At the PBEsol level, corundum-type V2O3 [R-3c] (at 3 GPa) shows a net moment of 0.43 μB per atom.
According to r2SCAN, Sc4Ag4Te7Se [R3m] (at the lattice parameters of Sc4In4Te7Se) has a theoretical smallest direct gap of 0.611 eV.
At the LDA (VWN) level, Sc4Sb2PSe [P4/mmm] shows a theoretical band gap of 0.00 eV.
At the PBEsol level, PbSnMgTe3 [C2/c] (C2 site ordering, fraction of unlike pairs = 71%) shows a volume of 30.2 Å³ per atom.